Calculated properties

HSE06 gives KNaTe (space group Pnma) a calculated band gap of 2.89 eV. HSE06 gives monoclinic sodium cuprate(III) (space group C2/m, no. 12) a calculated band gap of 2.51 eV.